DFT results

formula & space group & functional & remark & ΔE$_{f}$ [eV/atom] \\
\hline
YLuScAlO$_{6}$ & R3, rhombohedral & PBEsol & - & -3.43 \\
CsKPdBr4 & Pmmm & LDA & doubtful: it includes the strain energy of another functional's geometry & -1.38 \\